DFT results

TiMo5Sb2 (space group P-4m2) (on the lattice of TiV5Sb2) was studied in r2SCAN, where its theoretical E_gap equals 0.00 eV. Within DD-RSH-CAM, CsKNa2Te2 (space group P4mm) (-1.2% biaxial strain in the (110) plane) is found to have a theoretical E_gap of 3.52 eV.